Computed values

At the HSE06 level, a sulfur–tantalum defect pair (SO–TaHf) in monoclinic HfO2 (P21/c) (charge 0, spin 1/2, on the O site with 3 Hf at a mean 2.08 Å, about C1 symmetry, nucleus: Hf with 7 O at 2.04 to 2.23 Å, 3.49 Å from the atom with the most spin) (remark: hardly checked against measurements for such a metal; the isotropic part lacks core polarization) shows an isotropic ¹⁷⁷Hf hyperfine coupling a of 13.5 MHz and an axial ¹⁷⁷Hf hyperfine coupling b (A∥ = a + 2b) of -0.45 MHz.